Na<sub>2</sub>O<sub>2</sub> (disodium peroxide) (space group I4<sub>1</sub>/acd) was studied in HSE, where its calculated minimum direct energy gap equals 4.67 eV.
Within HSE, KGaS<sub>2</sub> (potassium gallium disulfide) (space group I-42d) is found to have a calculated minimum direct energy gap of 3.72 eV.
Within HSE, RbKHfO2(O2) (space group C2/c) is found to have a calculated minimum direct energy gap of 5.35 eV and a calculated SOC-corrected band gap of 5.01 eV.
Experimentally, CdIn2Te4 (I-4) has a smallest direct gap of 1.25 eV. Within HSE, CdIn<sub>2</sub>Te<sub>4</sub> (cadmium indium telluride) (space group P-42m) is found to have a calculated minimum direct energy gap of 1.53 eV.